DFT results

The neutral V_Cu defect in RuCuAl4 in I422, No. 97 (24-atom supercell) was studied in DFT-PBEsol, where its mean outward relaxation of the nearest neighbours around the defect equals -0.033 Å and its greatest distance moved by any host atom equals 0.064 Å. The neutral V_S defect (site 1 of 4) in KSbP2S7 in C2, No. 5 (33-atom cell, μi = μi(pure element)) was studied in r2SCAN+rVV10 (remark: doubtful: it includes the strain energy of another functional's geometry), where its E_f equals 0.64 eV. Within HSEsol, the (110) surface of InN in F-43m (8.9 Å film) is found to have an electron affinity χ of 4.88 eV. Measurements on InN (P63mc) find an electron affinity of 5.8 eV (approximate). Within DFT (LDA), the (11-20) surface of WMoN2 in P3m1 (7.3 Å film) is found to have a work function of 4.30 eV. Cd4TeSe2S in P-42m, No. 111 was studied in DFT-PBEsol, where its mean atomic volume equals 28.7 Å3/atom. Within RPBE, zinc-blende Si0.5Sn0.5(110) surface (slab thickness 8.6 Å, H-passivated) is found to have a computed direct band gap of 1.403 eV. A sheet of 1T-CrTe2 (2L) was studied in rVV10, where its D(E) averaged from about 0.2 eV below to about 0.2 eV above EF equals 0.632 states/eV per atom, its spin polarisation in the vicinity of the Fermi level equals 47.80 % and its max. atomic spin moment ms equals 2.675 μB. Within PBE+D3(BJ), the (11-20) surface of In2Al3AsSb4 in R3m (8.9 Å film) (remark: doubtful: it includes the strain energy of another functional's geometry) is found to have a surface energy σ of 0.57 J m⁻². Within MACE-MPA-0 (machine-learned potential), ordered Zr1.5Ti0.5N in Amm2, No. 38 is found to have a mean atomic volume of 15.2 Å3/atom. C54 TiGe2 in Fddd, No. 70 was studied in DFT (LDA), where its D(E) averaged from about 0.2 eV below to about 0.2 eV above EF equals 0.376 states/eV per atom. A (111) film of Ni3Fe (about 8 Å thick, with Co for the outermost Ni) was studied in revPBE (remark: doubtful), where its spin polarisation in the vicinity of the Fermi level equals -74.62 %. A (110) film of Nb (ca. 12 Å thick, outermost niobium exchanged for iron) was studied in WC, where its D(E) averaged from about 0.2 eV below to about 0.2 eV above EF equals 1.452 states/eV per atom, its spin polarisation in the vicinity of the Fermi level equals -30.26 % and its max. atomic spin moment ms equals 2.468 μB.